Simulation summary

Formula; Space group; Case; Functional; Remark; Result
zinc-blende GaSb; -; aluminum substitutional on gallium (Al_{Ga}), with 1 × 10²⁰ cm⁻³ of charge-neutral defects; HSE06 (partly with r²SCAN force constants) + T-matrix and Boltzmann transport; the same calculation in r2SCAN missed its lab check; "⟨τph-def⁻¹⟩ at 0.5 THz 0.0067 ns⁻¹; ⟨τph-def⁻¹⟩ at 1 THz 0.13 ns⁻¹; ⟨τph-def⁻¹⟩ at 1.5 THz 1.8 ns⁻¹; ⟨τph-def⁻¹⟩ at 2 THz 11 ns⁻¹; ⟨τph-def⁻¹⟩ at 3 THz 7.3 ns⁻¹"
α-Al2O3; -; germanium substitutional on aluminum (Ge_{Al}), defect charge -3, Ge in a relaxed off-site position, scattering by free carriers excluded, 1e20 defects per cm³; HSE06 (partly with r²SCAN force constants) + T-matrix and Boltzmann transport; "the same calculation in r2SCAN missed its lab check on dopants that give free carriers; the defect's scattering is probably a little low"; "⟨τph-def⁻¹⟩ at 2 THz 6.0 ns⁻¹; ⟨τph-def⁻¹⟩ at 3 THz 210 ns⁻¹; ⟨τph-def⁻¹⟩ at 4 THz 340 ns⁻¹; ⟨τph-def⁻¹⟩ at 6 THz 360 ns⁻¹; ⟨τph-def⁻¹⟩ at 8 THz 280 ns⁻¹; ⟨τph-def⁻¹⟩ at 12 THz 310 ns⁻¹"
diamond-cubic Ge; Fd-3m; nitrogen on a lattice site (N_{Ge}), net charge -1 per defect, number density 1 x 10^20/cm^3, scattering by free charge carriers excluded; HSE06 (partly with r²SCAN force constants) + T-matrix and Boltzmann transport; "the same calculation in r2SCAN missed its lab check on dopants that give free carriers; from a small supercell, whose images affect the defect strongly; the force constants are rough"; "⟨τph-def⁻¹⟩ at 0.5 THz 0.055 ns⁻¹; ⟨τph-def⁻¹⟩ at 1 THz 0.95 ns⁻¹; ⟨τph-def⁻¹⟩ at 1.5 THz 5.7 ns⁻¹; ⟨τph-def⁻¹⟩ at 2 THz 25 ns⁻¹; ⟨τph-def⁻¹⟩ at 3 THz 39 ns⁻¹; ⟨τph-def⁻¹⟩ at 4 THz 12 ns⁻¹"
c-Si; -; rhodium on a lattice site (Rh_{Si}), net charge +1 per defect, number density 1 x 10^20/cm^3, scattering by free charge carriers excluded; HSE06 (partly with r²SCAN force constants) + T-matrix and Boltzmann transport; "the same calculation in r2SCAN missed its lab check on dopants that give free carriers; from a small supercell, whose images affect the defect strongly"; "⟨τph-def⁻¹⟩ at 1 THz 0.28 ns⁻¹; ⟨τph-def⁻¹⟩ at 1.5 THz 2.2 ns⁻¹; ⟨τph-def⁻¹⟩ at 2 THz 19 ns⁻¹; ⟨τph-def⁻¹⟩ at 3 THz 110 ns⁻¹; ⟨τph-def⁻¹⟩ at 4 THz 78 ns⁻¹; ⟨τph-def⁻¹⟩ at 6 THz 98 ns⁻¹"
rutile SnO2; P42/mnm; Y on Sn's site, charge -1, no free-carrier scattering, 1e20 defects/cm³; HSE06 (partly with r²SCAN force constants) + T-matrix and Boltzmann transport; "the same calculation in r2SCAN missed its lab check on dopants that give free carriers; the defect's scattering is probably a little low"; "⟨τph-def⁻¹⟩ at 1.5 THz 0.42 ns⁻¹; ⟨τph-def⁻¹⟩ at 2 THz 2.0 ns⁻¹; ⟨τph-def⁻¹⟩ at 3 THz 49 ns⁻¹; ⟨τph-def⁻¹⟩ at 4 THz 28 ns⁻¹; ⟨τph-def⁻¹⟩ at 6 THz 48 ns⁻¹; ⟨τph-def⁻¹⟩ at 8 THz 65 ns⁻¹"
ZnInGaO4; R3m; iron substitutional on zinc (Fe_{Zn}), ordered structure, charge state +2, 4 unpaired electrons, free-carrier scattering neglected, defect concentration 1 × 10²⁰ cm⁻³; HSE06 (partly with r²SCAN force constants) + T-matrix and Boltzmann transport; "the same calculation in r2SCAN missed its lab check on dopants that give free carriers; the defect's scattering is probably a little low; leaves out scattering by the defect's spin or reorientation; the real, disordered material conducts heat much less well"; "⟨τph-def⁻¹⟩ at 0.5 THz 0.033 ns⁻¹; ⟨τph-def⁻¹⟩ at 1 THz 0.48 ns⁻¹; ⟨τph-def⁻¹⟩ at 1.5 THz 2.8 ns⁻¹; ⟨τph-def⁻¹⟩ at 2 THz 16 ns⁻¹; ⟨τph-def⁻¹⟩ at 3 THz 61 ns⁻¹; ⟨τph-def⁻¹⟩ at 4 THz 61 ns⁻¹"
wurtzite AlN; P63mc; Ca on Al's site, charge -1, no free-carrier scattering, 1e20 defects/cm³; r²SCAN + T-matrix and Boltzmann transport; "this method missed its lab check on dopants that give free carriers; the defect's scattering is probably a little low"; "⟨τph-def⁻¹⟩ at 2 THz 0.80 ns⁻¹; ⟨τph-def⁻¹⟩ at 3 THz 6.7 ns⁻¹; ⟨τph-def⁻¹⟩ at 4 THz 70 ns⁻¹; ⟨τph-def⁻¹⟩ at 6 THz 170 ns⁻¹; ⟨τph-def⁻¹⟩ at 8 THz 93 ns⁻¹; ⟨τph-def⁻¹⟩ at 12 THz 62 ns⁻¹"
zinc-blende InAs; F-43m; arsenic vacancies, net charge +3 per defect, number density 1 x 10^20/cm^3, scattering by free charge carriers excluded; PBEsol (partly with r²SCAN force constants) + T-matrix and Boltzmann transport; "the same calculation in r2SCAN missed its lab check on dopants that give free carriers; the defect's scattering is probably a little low; the host's gap nearly or wholly closes in this functional; a lower structure may have been missed; this charge state may not be the stable one"; "⟨τph-def⁻¹⟩ at 0.5 THz 1.4 ns⁻¹; ⟨τph-def⁻¹⟩ at 1 THz 58 ns⁻¹; ⟨τph-def⁻¹⟩ at 1.5 THz 100 ns⁻¹; ⟨τph-def⁻¹⟩ at 2 THz 93 ns⁻¹"
C; Fd-3m; molybdenum interstitial (Mo_{i}), with 1 × 10²⁰ cm⁻³ of charge-neutral defects; HSE06 (partly with r²SCAN force constants) + T-matrix and Boltzmann transport; "the same calculation in r2SCAN missed its lab check; from a small supercell, whose images affect the defect strongly"; "⟨τph-def⁻¹⟩ at 4 THz 5.2 ns⁻¹; ⟨τph-def⁻¹⟩ at 6 THz 110 ns⁻¹; ⟨τph-def⁻¹⟩ at 8 THz 670 ns⁻¹; ⟨τph-def⁻¹⟩ at 12 THz 99 ns⁻¹; ⟨τph-def⁻¹⟩ at 16 THz 180 ns⁻¹; ⟨τph-def⁻¹⟩ at 24 THz 170 ns⁻¹"
zinc-blende GaP; F-43m; S on P's site, charge +1, no free-carrier scattering, 1e20 defects/cm³; HSE06 (partly with r²SCAN force constants) + T-matrix and Boltzmann transport; "the same calculation in r2SCAN missed its lab check on dopants that give free carriers; the defect's scattering is probably a little low"; "⟨τph-def⁻¹⟩ at 0.5 THz 0.00083 ns⁻¹; ⟨τph-def⁻¹⟩ at 1 THz 0.017 ns⁻¹; ⟨τph-def⁻¹⟩ at 1.5 THz 0.14 ns⁻¹; ⟨τph-def⁻¹⟩ at 2 THz 0.97 ns⁻¹; ⟨τph-def⁻¹⟩ at 3 THz 17 ns⁻¹"
zinc-blende BP; -; molybdenum substitutional on boron (Mo_{B}), charge state +1, 2 unpaired electrons, free-carrier scattering neglected, defect concentration 1 × 10²⁰ cm⁻³; HSE06 (partly with r²SCAN force constants) + T-matrix and Boltzmann transport; "the same calculation in r2SCAN missed its lab check on dopants that give free carriers; leaves out scattering by the defect's spin or reorientation; from a small supercell, whose images affect the defect strongly"; "⟨τph-def⁻¹⟩ at 1.5 THz 0.66 ns⁻¹; ⟨τph-def⁻¹⟩ at 2 THz 3.5 ns⁻¹; ⟨τph-def⁻¹⟩ at 3 THz 780 ns⁻¹; ⟨τph-def⁻¹⟩ at 4 THz 53 ns⁻¹; ⟨τph-def⁻¹⟩ at 6 THz 110 ns⁻¹; ⟨τph-def⁻¹⟩ at 8 THz 170 ns⁻¹"
4H-SiC; P63mc; interstitial Mo, 4H polytype, neutral, 1e20 defects/cm³; PBEsol (partly with r²SCAN force constants) + T-matrix and Boltzmann transport; "the same calculation in r2SCAN missed its lab check; from a small supercell, whose images affect the defect strongly; the force constants are rough"; "⟨τph-def⁻¹⟩ at 2 THz 1.2 ns⁻¹; ⟨τph-def⁻¹⟩ at 3 THz 7.6 ns⁻¹; ⟨τph-def⁻¹⟩ at 4 THz 31 ns⁻¹; ⟨τph-def⁻¹⟩ at 6 THz 230 ns⁻¹; ⟨τph-def⁻¹⟩ at 8 THz 200 ns⁻¹; ⟨τph-def⁻¹⟩ at 12 THz 180 ns⁻¹"
β-Si3N4; P6_3/m; scandium substitutional on silicon (Sc_{Si}), net charge -1 per defect, number density 1 x 10^20/cm^3, scattering by free charge carriers excluded; PBEsol (partly with r²SCAN force constants) + T-matrix and Boltzmann transport; "the same calculation in r2SCAN missed its lab check on dopants that give free carriers; the defect's scattering is probably a little low; this method makes the pure crystal's conductivity far too high"; "⟨τph-def⁻¹⟩ at 2 THz 2.4 ns⁻¹; ⟨τph-def⁻¹⟩ at 3 THz 30 ns⁻¹; ⟨τph-def⁻¹⟩ at 4 THz 110 ns⁻¹; ⟨τph-def⁻¹⟩ at 6 THz 200 ns⁻¹; ⟨τph-def⁻¹⟩ at 8 THz 170 ns⁻¹; ⟨τph-def⁻¹⟩ at 12 THz 110 ns⁻¹"
wurtzite ZnO; P63mc; P on O's site, neutral, 1 unpaired electron, 1e20 defects/cm³; HSE06 (partly with r²SCAN force constants) + T-matrix and Boltzmann transport; "the same calculation in r2SCAN missed its lab check; leaves out scattering by the defect's spin or reorientation; the change in the bonds probably reaches beyond the atoms calculated; the longest shear waves are probably too slow"; "⟨τph-def⁻¹⟩ at 0.5 THz 0.23 ns⁻¹; ⟨τph-def⁻¹⟩ at 1 THz 3.5 ns⁻¹"
bixbyite In2O3; -; tungsten substitutional on indium (W_{In}), 1 × 10²⁰ cm⁻³ defects in the +3 charge state on C2 indium sites, excluding phonon scattering by free carriers; HSE06 (partly with r²SCAN force constants) + T-matrix and Boltzmann transport; "the same calculation in r2SCAN missed its lab check on dopants that give free carriers; the defect's scattering is probably a little low"; "⟨τph-def⁻¹⟩ at 0.5 THz 0.085 ns⁻¹; ⟨τph-def⁻¹⟩ at 1 THz 1.3 ns⁻¹; ⟨τph-def⁻¹⟩ at 1.5 THz 7.1 ns⁻¹; ⟨τph-def⁻¹⟩ at 2 THz 33 ns⁻¹; ⟨τph-def⁻¹⟩ at 3 THz 140 ns⁻¹; ⟨τph-def⁻¹⟩ at 4 THz 130 ns⁻¹"
zinc-blende AlAs; F-43m; lithium substitutional on aluminum (Li_{Al}), net charge -2 per defect, number density 1 x 10^20/cm^3, scattering by free charge carriers excluded; r²SCAN + T-matrix and Boltzmann transport; "this method missed its lab check on dopants that give free carriers; the defect's scattering is probably a little low; the change in the bonds probably reaches beyond the atoms calculated"; "⟨τph-def⁻¹⟩ at 0.5 THz 0.023 ns⁻¹; ⟨τph-def⁻¹⟩ at 1 THz 0.41 ns⁻¹; ⟨τph-def⁻¹⟩ at 1.5 THz 2.8 ns⁻¹; ⟨τph-def⁻¹⟩ at 2 THz 18 ns⁻¹; ⟨τph-def⁻¹⟩ at 3 THz 75 ns⁻¹; ⟨τph-def⁻¹⟩ at 4 THz 61 ns⁻¹"